Crystal & Symmetry & Case & Method & Remark & Result \\
\hline
IrAl & Pm-3m & free-standing [110] nanowire (d = 1.53 nm), periodic Al29Ir29 cell of 58 atoms, current parallel to the wire at 300 K, weighted by atomic-sphere projections & DFT-r2SCAN & magnetic here, unlike the bulk, perhaps spuriously; functionals differ widely on its moments; its moments gain little, and may vanish with more k-points; the k-mesh may miscount a channel & relative contribution of under-coordinated atoms to the ballistic conductance 76.0 % \\
solid Ni(C14H23)2 (C14H23 has SMILES CC(C)c1cc(C(C)C)c(C(C)C)[cH-]1) & - & crystalline molecular solid, P-1 symmetry, primitive-cell Z = 1 & PBE0-D4//rev-vdW-DF2 & the same calculation in rev-vdW-DF2 missed its lab check on differences between like compounds; melting and decomposition are ignored; this method overstates metal-organics' vapor pressures, on average over tenfold & log₁₀(P_sat/Pa) at 25 °C -2.1; log₁₀(P_sat/Pa) at 175 °C 4.5; log₁₀(P_sat/Pa) at 225 °C 5.8; log₁₀(P_sat/Pa) at 275 °C 6.9; sublimation point at 1 Torr 378 K \\